Simulation summary

compound	symmetry	theory	maximum polar-mode LO frequency ωLO [cm-1]	experiment
Pb2Pd(SeO3)2Cl2	P21/c	DFT (r2SCAN)	802	-
AgCrO3F	C2/m	DFT (r2SCAN)	1018	-
Sr3CrSbO7	I4mm	r²SCAN+U and HSE06	813	-
rock-salt LiF	-	DFT (r2SCAN)	659	zone-centre LO phonon 662 cm⁻¹ (cubic)